Crystal  Case  Method  Remark  Zero-point vibrational energy (ZPVE) [eV]
gaseous SbCl3(PMe3)⁻  doublet, anion of: trichloro(trimethylphosphine)antimony  ωB97X-D3(BJ)  -  3.220
gaseous Mn(OH)(acac)⁺  quintet, cation of: (acetylacetonato)(hydroxo)manganese  ωB97X-D3(BJ)  -  3.444
gaseous Pt(CO)2(NCMe)⁺  doublet, rearranged, cation of: (acetonitrile)dicarbonylplatinum  ωB97X-D3(BJ)  -  1.718
gaseous Fe(iPr-amd)2⁻  quartet, anion of: bis(N,N'-diisopropylacetamidinato)iron  ωB97X-D3(BJ)  more diffuse functions might bind the anion more; the ion is at best metastable  13.228
gaseous NbF4(NEtMe)⁻  doublet, anion of: (ethylmethylamido)tetrafluoroniobium  ωB97X-D3(BJ)  -  3.221
gaseous NbF5(NHMe2)  name: (dimethylamine)pentafluoroniobium  ωB97X-D3(BJ)  -  2.954
gaseous SbCl3(NHMe2)⁻  doublet, anion of: trichloro(dimethylamine)antimony  ωB97X-D3(BJ)  -  2.640
gaseous NbF5(py)⁺  doublet, cation of: pentafluoro(pyridine)niobium  ωB97X-D3(BJ)  -  2.742